revPBE0 predicts that Al1 Cu1 In1 Li1 S2 Te2 [P1] has a bulk modulus of 43 GPa.